Calculated properties

Compound	Symmetry	Case	Method	Remark	Result
baddeleyite-type hafnia	-	hydrogen atom occupying an oxygen lattice site (H_O), orientation average for 1×10²⁰ defects per cm³ of charge +1 on 3-coordinated O sites, excluding phonon scattering by free carriers	HSE06 (partly with r2SCAN force constants) + T-matrix and Boltzmann transport	the same calculation in r2SCAN missed its lab check on dopants that give free carriers; the defect's scattering is probably a little low; the host's anharmonic force constants fit less well than usual	phonon thermal conductivity degradation (T = 300 K) 7.6 %; defect-induced thermal resistivity at 300 K 6.3 m K/kW
IGZO	P2/m	rhenium atom occupying a gallium lattice site (Re_Ga), cation-ordered phase, lowest-total-energy configuration at each defect charge	HSE06	not checked against measurements	hydrostatic strain-induced shift in formation energy for charge state q = +4 at ΔV/V = -1.5%, with EF at the valence band maximum 377 meV; change in defect formation energy at -2% biaxial strain in the (001) plane for charge state +4, with the Fermi level at the VBM -231 meV; change in defect formation energy at +2% biaxial strain in the (001) plane for charge state +4, with the Fermi level at the VBM 50 meV; strain-induced shift in formation energy for charge state q = +4 with EF at the valence band maximum, uniaxial stress along [100], ε = -1% 23 meV; strain-induced shift in formation energy for charge state q = +4 with EF at the valence band maximum, uniaxial stress along [100], ε = +1% -32 meV
polar orthorhombic (Pca21) ZrO₂ with N on 3.12% of the anion sites and compensating vacancies on 1.56% of the O sites	-	(001)-oriented film, 0% biaxial strain, Zr₃₂O₆₁N₂ supercell	HSE06 on r2SCAN+rVV10 geometries	not checked against measurements	computed energy band gap (counting any defect levels) 4.64 eV
transition state for the gas-phase ligand-exchange reaction NbCl₅ + AlH₃ → NbHCl₄ + AlH₂Cl	-	step 2 of 2 along the singlet reaction coordinate	ωB97X-D3(BJ)	-	scissile Nb–Cl bond distance 2.65 Å; Mayer bond order of the Nb–Cl bond broken in the reaction 0.50; scissile Al–H bond distance 1.89 Å; Mayer bond order of the Al–H bond broken in the reaction 0.22; d(Nb–H) for the bond formed by the reaction 1.76 Å; Mayer bond order of the new Nb–H bond made by the reaction 0.71
gas-phase reaction BMe2(NMe2) → BMe(NMe2) + Me	-	-	PBE0-D3(BJ)	-	B-C bond length to the leaving ligand in the reactant 1.587 Å; total Wiberg-Mayer bond order to the leaving ligand 0.99; relaxed force constant of the dissociating bond 352 N/m; sum of Bader atomic charges over the leaving ligand in the reactant -0.67 e; electronic dissociation energy to unrelaxed fragments 479 kJ/mol
tantalum at the coincidence-lattice interface of rhodium (111) with the oxygen-terminated (0001) face of α-quartz SiO₂	-	most favorable segregation site, 1 solute per 0.81 nm², supercell with 13:4 surface cells, rotation angle 13.9°, in-plane strains in SiO₂ of -1.5% and -1.5%	r2SCAN	an idealized interface, with no sites tried inside the SiO2	shortest Ta-O distance from the solute 1.99 Å; shortest Ta-Rh distance from the solute 2.69 Å; Q_Bader(Ta solute) 2.03 e; Voronoi polyhedral volume of the Ta solute atom 12.9 Å3
loss of one H atom from adsorbed CCHCH(O)CHCC to the Ru(101̄1) surface, leaving CCHCH(O)CCC* and H*	-	-	rev-vdW-DF2	this method missed its lab check	activation energy from the adsorbed reactant 1.49 eV
(5̄ 9 4̄)/(1̄8 7 11) asymmetric tilt boundary of fcc rhodium with a 56.4° rotation around the common [111] axis	-	-	r2SCAN + Landauer transport	this method missed its lab check; may depend on the cell's size; a form of nearly equal energy has another resistance; may not be converged	areal resistance 0.409 fΩ m²; mean electron reflectivity seen from the (5̄ 9 4̄) grain 48.4 %; mean electron reflectivity seen from the (1̄8 7 11) grain 48.9 %; Landauer G/A 1.190 ×10¹⁵ S/m²
tungsten disilicide	I4/mmm	phosphorus in an interstitial position (Pᵢ)	r2SCAN	not checked against measurements; a host atom left its site as it relaxed; may not be converged with the cell's size	formation energy relative to the most stable P site in the extreme W-rich limit, where a native defect has zero formation energy 7.74 eV; formation energy relative to the most stable P site in the extreme Si-rich limit, where a native defect has zero formation energy 4.99 eV; formation energy relative to the most stable P site, at the midpoint of the chemical potential range 6.37 eV
Al₃Hf	I4/mmm	Hf_Al-V_Al pair, tetragonal D0_22-ordered, space group I4/mmm (No. 139)	PBEsol + transition-state theory with r2SCAN vibrations	the same calculation in r2SCAN missed its lab check on diffusion in compounds; its lowest form is Hf vacancy plus 2 × Hf on Al's site	log10 of the basal-plane defect diffusion coefficient in cm²/s at 300 °C -17.3
Cu	Fm-3m	free-standing 0.76 nm thick (110) film, 6 atomic layers, with 5.5 F atoms/nm² adsorbed in an ordered layer on the top face, 300 K, current along [1-10], by projection on atomic spheres	r2SCAN	-	layer-resolved ballistic conductance fraction (layer 6 from the top) 15.8 %
NH_ads + O_ads -> OH_ads + N_ads on RuAl(100) (Al-terminated)	-	-	rev-vdW-DF2	-	transition-state N–H bond length for the bond being broken 1.43 Å; length of the forming H-O bond in the transition state 1.13 Å; TS imaginary mode frequency with a frozen slab (absolute value) 709 cm-1; net adsorbate charge at the transition state from Bader analysis -2.85 e; ZPVE correction to the forward barrier height -0.09 eV
[Al(CH₃CH(CH₂)CH₃)3Cl] adsorbed on the RhAl(110) slab with both Al and Rh in its terminating layer	-	-	rev-vdW-DF2	this method missed its lab check	formation energy ΔEf with respect to solid aluminum and gaseous CH₄, HCl and H₂ 5.18 eV
amorphous 10:1:1 indium-gallium-zinc oxide	-	O atom (bonded to 2 In and 1 Zn; 3.22 Å from the defect) at an O vacancy holding one H (charge +1; as H on metal; the missing O was bonded to 3 In; nearest metals In at 1.8 Å, In at 2.2 Å, In at 2.3 Å, In at 3.2 Å and In at 3.6 Å)	r2SCAN	such values missed their lab check; a learned potential made the glass	oxygen-17 quadrupolar coupling C_Q 4.23 MHz; quadrupolar asymmetry 0.73
P interstitial in a-Ti₃₇Al₂₇C₃₆	-	relaxed from the largest voids, site-averaged	PBEsol on r2SCAN geometries	not checked against measurements; a learned potential made the glass	formation energy with μ_P = E(bulk P) -0.77 eV
Nb5Se4	I4/m	r2SCAN structure	HSE06 + Boltzmann transport with a constant mean free path	the same calculation in r2SCAN missed its lab check	effective carrier density derived from the magnitude of the averaged Hall coefficient at 295 K 2.51 ×10²² cm⁻³; Hall mobility at 295 K divided by the mean free path in nm 1.08 cm²/(V s)
carbon	Fd3̄m	Lomer dislocation, Burgers vector 1/2⟨110⟩, line along ⟨110⟩, glide plane (001), core structure: 5/7 ring, dipole array with cores 12 Å apart	r2SCAN	the same calculation in HSE06 missed its lab check; the crystal between the cell's cores is strongly sheared	highest occupied level relative to the bulk VBM (bulk band gap 4.38 eV) 0.05 eV; lowest unoccupied state above the bulk valence band maximum, for a bulk band gap of 4.38 eV 3.50 eV
amorphous SiO₂ with a surface OH density of 4.1 nm⁻²	-	band of the antisymmetric Si-O stretch of O bonded to two Si (one mode per cell) at the reacting site after the step O-H* + SiMe3(OEt) → O-SiMe3* + EtOH, cell covering 1.5 square nanometres	rev-vdW-DF2	not checked against measurements; one small patch, and a learned potential made the glass; the product may have lower forms	IR intensity per cell from the dynamic dipole normal to the surface 140 km/mol
amorphous Si3N4 with 4.3 NH2 and 4.3 NH per nm²	-	H2O adsorbed on a full inhibitor layer of HCOOH (bound by HCOOH + NH2* → CHO2* + NH3; 4.3 per nm²), 1.16 nm² cell	r2SCAN+rVV10	one patch of a glass that a learned potential made; the slab has a lower form	dipole moment change per cell upon adsorption (positive end outward = positive) -0.02 e Å; ΔZPE for adsorption 0.09 eV; ΔS_ads (harmonic, 250 °C, 1 bar) -135 J/(mol K)
bare Si(100) p(2×2) surface with tilted dimers	-	C atom (in CH3; bonded to 3 H, and to Si of the surface) of reacted GaMe3 (split into C2H6Ga (on Si) and CH3 (on Si)), at a coverage of 0.85/nm²	r2SCAN on r2SCAN+rVV10 geometries	other products may be lower	C Bader charge (ground state) -0.65 e; final-state partial charge on C from Bader analysis, including the charge of the core hole -1.39 e; increase in the adsorbate's Bader electron population with the core hole (an overestimate of the charge transfer) 0.23
reactant adduct in the vapor-phase ligand-exchange step AlCl₃ + Zn(C₂H₅)₂ → Al(C₂H₅)Cl₂ + Zn(C₂H₅)Cl	-	calculated as a singlet	PBE0-D3(BJ)//ωB97X-D3(BJ)	not checked against measurements	relative enthalpy ΔH at 298 K (isolated reactants taken as zero) -46.5 kJ/mol
NiAl	Pm-3m	free-standing 0.79 nm diameter [100] nanowire, 12 atoms per repeat, as Al6Ni6, 300 K, current along the wire	PBEsol on rescaled r2SCAN geometries	not checked against measurements; functionals differ widely on its moments; its moments gain little, and may vanish with more k-points	G_ball (ΔEF = -0.2 eV) 5.07 G₀; G_ball (ΔEF = -0.1 eV) 6.02 G₀; G_ball (ΔEF = +0.1 eV) 7.86 G₀; G_ball (ΔEF = +0.2 eV) 7.36 G₀
gaseous FeBr2⁺	-	sextet, cation of: iron dibromide	ωB97X-D3(BJ)	-	harm. freq. (mode 1/3, ascending) 52 cm-1; harm. freq. (mode 2/3, ascending) 299 cm-1; harm. freq. (mode 3/3, ascending) 466 cm-1
Al-terminated θ-CuAl2(100) with a flat, clean surface	-	(Al) subsurface layer 1.09 Å below the top layer as cut, in-plane cell area 115 Å²	r2SCAN + Boltzmann transport	this method missed its lab check on pure metals; the bare face reconstructs in this cell	degree of diffuse electron scattering, 1 - p (0 when purely specular) 0.468; (ρ_film − ρ0)·t/2 for a thick film with two identical surfaces, averaged over current directions 6.82 μΩ cm nm; (ρ − ρ_bulk)·d per surface of a thick film, current parallel to [001] 5.54 μΩ cm nm; (ρ − ρ_bulk)·d per surface of a thick film, current parallel to [010] 8.10 μΩ cm nm; pre-relaxation diffuseness 1 - p of electron scattering (0 if perfectly specular) 0.364; surface-scattering contribution to the resistivity–thickness product per surface, thick-film limit, for fully diffuse scattering (p = 0) 14.59 μΩ cm nm
hydroxylated wurtzite ZnO(0001), with 5.6 bridging OH per nm²	-	surface O atom (bonded to 2 H and Zn; donating an H bond to F, donating an H bond to O; 0.6 Å above the adsorbate-free surface's top heavy atom) beside reacted HF (split into F (on Zn) and H (on O)), coverage 0.92 per nm²	r2SCAN on r2SCAN+rVV10 geometries	the slab has an unscreened polarization field; other products may be lower	O Bader charge (ground state) -1.35 e; final-state partial charge on O from Bader analysis, including the charge of the core hole -0.88 e
bare Ir(111) surface	-	Cl atom (bonded to 3 Ir of the surface) of reacted ClF3 (split into Cl (on Ir) and 3 × F (on Ir)), at a coverage of 0.98/nm²	r2SCAN ΔSCF on r2SCAN+rVV10 geometries	its lab check passed, but had no case like this; other products may be lower	Cl 2p3/2 core-level binding energy relative to EF (calibrated against one experimental peak) 198.72 eV
appearance of B⁺ from gas-phase BO under electron impact (co-products: O + 2 e⁻)	-	-	B2GP-PLYP-D3(BJ)//ωB97X-D3(BJ)	not checked against measurements	0 K thermochemical threshold energy 16.77 eV
Al₇BN₈	Cm	titanium atom occupying a boron lattice site (Ti_B), chemically ordered alloy	HSE06	-	shortest Ti–N bond length, q = +1 1.92 Å; off-center distance of the Ti dopant, charge state +1 0.12 Å; shortest Ti–N bond length, q = 0 1.98 Å; off-center distance of the Ti dopant, charge state 0 0.23 Å; shortest Ti–N bond length, q = -1 2.12 Å; off-center distance of the Ti dopant, charge state -1 0.31 Å
4H-silicon carbide	-	titanium atom occupying a silicon lattice site (Ti_Si), at a cubic (k) Si lattice site, total spin moment 0 μB in the 0 charge state and 1 μB in the -1 charge state	HSE06	such energies were too low in their lab check	vertical excitation energy from the defect level to the CBM, initial charge state -1 0.55 eV; vertical transition energy for radiative hole capture, initial charge state -1 2.59 eV
AlHI2 adsorbed on Mo(110)	-	-	rev-vdW-DF2	a bond is so stretched that an adsorbate may be little more than its pieces; some starts fell apart, so it may be short-lived	minimum adsorbate–surface Al–Mo distance 2.67 Å; minimum adsorbate–surface I–Mo distance 2.79 Å; d(Al–H) in the adsorbate 1.59 Å; d(Al–I) in the adsorbate 3.10 Å
m-phase ZrO₂ (P21/c), Ca dopant at 3.12% of cation sites, O vacancies at 1.56% (charge-compensating) and 3.12% (uncompensated) of O sites	-	fully relaxed Zr₃₁CaO₆₁ supercell, one special quasi-random structure	HSE06	not checked against measurements; only r2SCAN+rVV10 found the lowest electronic state	computed energy band gap (counting any defect levels) 0.90 eV
Ti(CH3CH(CH3)O)4(NH) adsorbed on N/Ti-terminated TiN(100)	-	-	rev-vdW-DF2	-	minimum adsorbate–surface Ti–N distance 2.12 Å; minimum Ti-Ti bond length between adsorbate and surface 2.94 Å; minimum adsorbate–surface O–Ti distance 1.99 Å; minimum adsorbate–surface N–Ti distance 1.95 Å; d_C–C of the adsorbed species 1.53 Å; r_max(Ti–O), adsorbate-internal bonds 2.19 Å